Simulation summary

[r2SCAN+rVV10//rev-vdW-DF2] Ru(CO)4 adsorbed on CO-precovered Ru(0001) with 7.9 CO per nm², supercell area of 1.02 nm² (remark: the same calculation in rev-vdW-DF2 missed its lab check on clean surfaces; a ligand is bound by another atom than usual): E_ads (negative if bound) = -3.95 eV
[LAK on r2SCAN geometries] amorphous ternary oxide containing gallium and zinc in a mole ratio of 1 to 2, O atom (bonded to 2 Ga and 1 Zn; 2.86 Å from the defect) at interstitial H (charge -1; as a hydroxyl; nearest metals Ga at 2.3 Å, Zn at 2.4 Å, Zn at 2.6 Å, Zn at 2.7 Å and Zn at 3.0 Å) (remark: such values missed their lab check; a learned potential made the glass; metals trap two of the electrons, and in HSE06 such forms are almost never as stable as charge +1; includes a lasting rearrangement of the glass): ¹⁷O QCC (C_Q) = 5.01 MHz